Simulation summary

Q: What does PBEsol give for La3NiAl5 (P-62m)?
A: The lowest zone-centre optic mode frequency (negative when imaginary) is 89.03 cm-1, the phonon-limited in-plane resistivity ρab at 300 K is 108.4 μΩ·cm, the phonon-induced electrical resistivity in the c direction at 300 K is 86.64 μΩ·cm, the total EPC strength λ is 0.559 and the electron mean free path at 300 K is 2.426 nm.